Calculated properties

compound & symmetry & system & method & remark & result \\
\hline
cubic diamond (carbon) & - & substitutional oxygen adjacent to substitutional beryllium, total magnetic moment 0 μB for q = 0 and 1 μB for q = -1 & DD-r2SCAN & such values missed their lab check & vertical photoluminescence energy for electron capture at charge 0 1.93 eV; vertical defect-to-conduction-band transition energy, initial charge -1 4.06 eV; E$_{em}$^vert (h⁺ capture, initial q = -1) 1.53 eV; vertical photoionisation energy for hole release from charge state 0 3.66 eV \\
iridium(IV) oxide (IrO$_{2}$) & P4$_{2}$/mnm, #136 & molybdenum diffusion via vacancies, Ir-site substitutional–vacancy pair, vacancy also on the Ir site & r²SCAN & - & net atomic charge of Mo from Bader analysis, lowest-energy state 2.72 e; μ(Mo) in the lowest-energy state 0 μ_B; relaxation volume Ω$_{rel}$ of the lowest-energy state -0.6 Å³; shortest Mo-O distance in the lowest-energy state 1.77 Å \\
an O vacancy near the interface of SiO2 on relaxed Si0.25Ge0.75(001) & - & 0.1 Å into the Si0.25Ge0.75 from interface 1, total charge 0, reaction: Si-Si + HF → Si-F + H-Si & r2SCAN+rVV10 + transition-state theory with a kT/h prefactor & one path at one site in one model; an end point may not be fully relaxed; the path dips below its start; not checked against measurements & log₁₀ of the forward reaction rate (s⁻¹) including zero-point energy at 125 °C -7.1; log₁₀ of the forward reaction rate (s⁻¹) including zero-point energy at 400 °C 1.3 \\
bixbyite diindium trioxide & - & tellurium substitutional on oxygen, total magnetic moment 1 μB for q = +5 and 0 μB for q = +4 & HSE06 & one charge is never the lowest (negative U); it has rearranged away from the named sites; an unsure charge correction; the host also self-traps holes; such energies were too low in their lab check & vertical photoionisation energy for hole release from charge state +5 1.50 eV \\
bare ruthenium (0001) substrate & - & loss peak (mostly the C-O stretch of CO bonded to Ru) in the infrared difference spectrum (after less before, reacting groups only, field normal to the surface, 20 cm-1 line width) of the step W(CO)5* → W(CO)4* + CO* (earlier: W(CO)6 dissociates at its bond to CO), supercell cross-section 1.0 nm² & r2SCAN+rVV10 & not checked against measurements; the product may have lower forms & IR int. loss (normalized per cell, height-matched single line) 1.6 km/mol \\
titanium(III) nitride (TiN) & Fm-3m, #225 & randomly distributed B_N substitutional defects, 2.9 defects per 100 lattice sites, i.e. 6% of the N sublattice & LDA on PBEsol geometries & - & Fermi-level DOS per atom 0.39 states/(eV atom) \\
initially bare NbN(100) with 2.6 × 10¹⁴ N cm⁻² replaced by O & - & 0.78 nm^2 surface supercell & r2SCAN+rVV10 & a rebuilt layer, which a real surface needn't reach; from a provisional projection & initial-state average ICOHP of the back bonds to N left unbroken, for surface Nb that gains 1 added O neighbours -3.55 eV; final-state average ICOHP of the unbroken back bonds to N of surface Nb atoms having 1 added O neighbors -3.90 eV \\
substitutional Sb on the W site in amorphous W$_{2}$C & - & mean of the per-site values & RPBE on r2SCAN geometries & not checked against measurements; a learned potential made the glass & substitution energy relative to bulk Sb and bulk W 2.30 eV \\
a free-standing (010) film of 6 cation layers cut from polar orthorhombic (Pca21) HfO2 & - & polar axis c, 2×1 cell, bare, doped with 2 Al for Hf and 1 O vacancy per 53 Å² cell, dopants in the outermost cation layer at the face with the higher vacuum level before doping & LDA on r2SCAN+rVV10 geometries & not checked against measurements & Al solution energy referenced to α-Al2O3 and m-HfO$_{2}$ 0.253 eV per Al; dopant-induced change in the vacuum energy difference across the slab (surface with higher E$_{vac}$ before doping minus the opposite surface) -0.25 eV \\
germanium dangling bond back-bonded to three germanium atoms near the interface of GeO$_{2}$ with Ge(001) & - & 1.5 Å into the Ge from interface 2, total charge 0, reaction: Ge• + H2O → Ge-OH + H & HISS & one path at one site in one model; more than one step, with one saddle converged; not checked against measurements & relative energy of the transition state (zero: separated neutral dangling bond and H$_{2}$O gas molecule) 1.67 eV \\
Os$_{2}$Al$_{3}$ & I4/mmm, #139 & isolated 0.67 nm thick (101) slab, 11 atomic planes, both surfaces truncated at the Al plane 0.59 Å above the next Al plane & PBEsol on rescaled r2SCAN geometries & - & Fermi-level DOS per atom 0.555 states/(eV atom) \\
MgO & Fm-3m & B on Mg's site next to a vacancy of Mg, charge 0, spin 1/2, about Cs symmetry, nucleus: Mg with 6 O at 2.03 to 2.14 Å, 2.14 Å from the atom with the most spin, mean of 2 alike, the higher in isotropic coupling's size of 2 such & PBEsol on HSE06 geometries & HSE06, which gave the structure, may spread the hole too far; the isotropic part lacks core polarization & ²⁵Mg isotropic hyperfine coupling constant 1.86 MHz; ²⁵Mg axial hyperfine parameter b (A∥ = a + 2b) -0.10 MHz \\